Within LAK on r2SCAN geometries, an O atom (bonded to 1 Ga and 3 Zn; 3.88 Å from the defect) at interstitial H (charge -1; as H on metal; nearest metals Zn at 1.7 Å, Zn at 1.8 Å, Zn at 1.9 Å, Zn at 2.6 Å and Zn at 3.3 Å) in amorphous Ga-Zn oxide (Ga:Zn = 1:2) (remark: such values missed their lab check; a learned potential made the glass; usually not the lowest form at this charge) is found to have a quadrupole coupling C_Q of ¹⁷O of -2.50 MHz. the reaction CH3CH2I* → CH2CH2I* + H* on Rh(111) precovered with 3.0 CH2CHCH2 per nm² (1.01 nm² cell) was studied in harmonic transition-state theory on optB88-vdW//rev-vdW-DF2 (remark: the same calculation in rev-vdW-DF2 missed its lab check on clean surfaces' barriers), where its log10 of the forward rate constant in s⁻¹ (200 °C) equals 0.7, its log10 of the forward rate constant in s⁻¹ (300 °C) equals 2.6 and its log10 of the forward rate constant in s⁻¹ (400 °C) equals 4.0. Within r2SCAN on HSE06 geometries, a Ni-for-Al substitution in wurtzite aluminum nitride (charge +1, spin 1, about C3v symmetry, nucleus: Al with 4 N at 1.88 to 1.90 Å, 3.14 Å from the atom with the most spin, mean of 6 alike) (remark: may be spin-contaminated; the sign means little, as η is near 1) is found to have a quadrupole coupling eQVzz/h of ²⁷Al of 2.30 MHz. Within r2SCAN on HSE06 geometries, a Ga-on-As antisite neighboring a S-for-As substitution in zinc-blende gallium arsenide (charge 0, spin 1/2, about C1 symmetry, nucleus: As with 4 Ga at 2.45 to 2.49 Å, 3.94 Å from the atom with the most spin) (remark: sensitive to the k-mesh; the sign means little, as η is near 1) is found to have a quadrupole coupling eQVzz/h of ⁷⁵As of -18.6 MHz.